Simulation summary

1. W4Ag (I4/m): PET-OMAD-S (machine-learned potential) formation energy 0.42 eV per atom
2. RhIn2 (Fm-3m): HSE06 formation energy -0.45 eV per atom
3. SrMgGaAl2 (Imm2): HSE06 (remark: doubtful: it includes the strain energy of another functional's geometry) formation energy -0.32 eV per atom
4. Zr3RhAl3Ge2 (P-62m): PBEsol formation energy -0.79 eV per atom
5. rubidium silver gallium fluoride RbAgGaF₅ (Pmmm): r2SCAN+D4 formation energy -2.51 eV per atom
6. Cu₂ZnGeSe₃Te (Cm): r2SCAN formation energy -0.37 eV per atom
7. lanthanum scandium platinum germanide LaScPt₂Ge₂ (P3̄m1): r2SCAN formation energy -1.21 eV per atom
8. vanadium tantalum niobium carbide VTaNbC₃ (P4mm): PBEsol formation energy -0.57 eV per atom
9. NbVCN (P6̄m2): HSE06 (remark: doubtful: it includes the strain energy of another functional's geometry) formation energy -0.67 eV per atom
10. CoNi2CuAl4 (Pmmm): r2SCAN formation energy -0.52 eV per atom
11. TaMo8 (I4/mmm): optB88-vdW (remark: doubtful: it includes the strain energy of another functional's geometry) formation energy -0.06 eV per atom
12. Mg₃Zn₂Se₂Te₃ (Imm2): r2SCAN formation energy -0.95 eV per atom